DFT results

Compound, System, Functional, Remark, Enthalpy at 298 K relative to the separated reactants [kJ/mol]
pre-reactive complex of the abstraction Nb(CH3)3Cl2 + CH3 → Nb(CH2)(CH3)2Cl2 + CH4 in the gas phase, total electron spin 1/2, PBE0-D3(BJ)//ωB97X-D3(BJ), not checked against measurements, -3.7